r2SCAN gives an O atom (bonded to 1 In, 1 Ga and 1 Zn; 3.45 Å from the defect) at an O vacancy holding one H (charge +1; as H on metal; the missing O was bonded to 2 In and 1 Ga; nearest metals In at 2.1 Å, In at 2.2 Å, Ga at 2.9 Å, Zn at 3.8 Å and Zn at 4.1 Å) in a-InGaZnO4 (low density, 5.53 g/cc) (remark: not checked against measurements; a learned potential made the glass; without the cell's charged background, about 0.2 eV higher per unit of positive charge; with the core hole its sign may differ) a ΔEB(O 1s, initial state) with respect to the pristine-film O average of 0.39 eV and a defect-induced initial-state shift in the O 1s binding energy of the same atom of 0.08 eV.
r2SCAN gives an O atom (bonded to 2 Ga and 2 Zn; 2.88 Å from the defect) at an O vacancy holding one H (charge +1; as H on metal; the missing O was bonded to 2 Ga and 1 Zn; nearest metals Ga at 1.8 Å, Zn at 2.0 Å, Ga at 2.5 Å, Zn at 3.1 Å and Ga at 3.3 Å) in amorphous gallium zinc oxide with an atomic Ga:Zn ratio of 2:1 (remark: not checked against measurements; a learned potential made the glass; without the cell's charged background, about 0.2 eV higher per unit of positive charge; with the core hole its sign may differ) a ΔEB(O 1s, initial state) with respect to the pristine-film O average of 0.59 eV and a defect-induced initial-state shift in the O 1s binding energy of the same atom of 0.27 eV.
r2SCAN gives an O atom (of a hydroxyl; neighbours In at 2.16 Å (which has 5 O), In at 2.24 Å (6 O), In at 2.30 Å (6 O); H at 1.020 Å; 1.02 Å from the defect) at interstitial H (charge +1; as a hydroxyl; nearest metals In at 2.3 Å, In at 2.6 Å, In at 2.7 Å, In at 2.7 Å and Ga at 3.0 Å) in amorphous In-Ga-Zn oxide (In:Ga:Zn = 2:2:1) (remark: not checked against measurements; a learned potential made the glass; includes a lasting rearrangement of the glass; without the cell's charged background, about 0.2 eV higher per unit of positive charge; with the core hole its sign may differ) a ΔEB(O 1s, initial state) with respect to the pristine-film O average of 0.96 eV and a defect-induced initial-state shift in the O 1s binding energy of the same atom of 1.24 eV.
r2SCAN predicts that an O atom (bonded to 4 Zn; 3.32 Å from the defect) at an O vacancy (charge +2; the missing O was bonded to 4 Zn; nearest metals Zn at 2.3 Å, Zn at 2.7 Å, Zn at 2.8 Å, Zn at 3.4 Å and Zn at 3.7 Å) in amorphous gallium zinc oxide with an atomic Ga:Zn ratio of 1:5 (remark: not checked against measurements; a learned potential made the glass; without the cell's charged background, about 0.2 eV higher per unit of positive charge; with the core hole its sign may differ) has a ΔEB(O 1s, initial state) with respect to the pristine-film O average of 0.38 eV and a defect-induced initial-state shift in the O 1s binding energy of the same atom of 0.28 eV.